First-principles data

[r²SCAN molecular dynamics] Si(100)-(2×1) with Br-saturated dimers (1 Br on each dimer Si), recoil ejection of Si from the surface, kick along the outward normal to the Si atom, which has 4 Si-Si bonds to the surface and lies 3.31 Å below the highest atom, 1.18 nm² cell at 0 K, one trajectory after a recoil of 17.93 eV: magnetisation integrated within the Si's atomic spheres at t = 116.45 fs = 0.52 μ_B
[r²SCAN molecular dynamics] oxygen-modified β-Si3N4(10-10) (formerly bare, 2 N substituted by 3 O, 0.8 per nm²), recoil ejection of Si from the surface, kick along the outward normal to the Si atom, which has 3 Si-N and 1 Si-O bonds to the surface and lies 2.20 Å below the highest atom, 1.32 nm² cell at 0 K, one trajectory after a recoil of 22.26 eV: magnetisation integrated within the Si's atomic spheres at t = 4.44 fs = 0.00 μ_B, magnetisation integrated within the Si's atomic spheres at t = 9.16 fs = 0.16 μ_B, magnetisation integrated within the Si's atomic spheres at t = 13.32 fs = 0.29 μ_B, magnetisation integrated within the Si's atomic spheres at t = 18.73 fs = 0.03 μ_B, magnetisation integrated within the Si's atomic spheres at t = 23.74 fs = 0.00 μ_B, magnetisation integrated within the Si's atomic spheres at t = 30.65 fs = 0.00 μ_B